First-principles data

- low-density amorphous InGaZnO4 (5.53 g/cm³), O atom (neighbours Ga at 1.85 Å (which has 4 O), Zn at 1.96 Å (4 O), In at 2.18 Å (5 O), Ga at 2.34 Å (4 O); 2.41 Å from the defect) at an O vacancy holding one H (charge +1; as H on metal; the missing O was bonded to 1 In, 1 Ga and 2 Zn; nearest metals Ga at 1.9 Å, Zn at 2.0 Å, In at 2.3 Å, Zn at 2.6 Å and Ga at 3.5 Å): LAK on r²SCAN geometries (remark: such values missed their lab check; a learned potential made the glass) ¹⁷O quadrupolar coupling constant C_Q -3.21 MHz, η_Q 0.36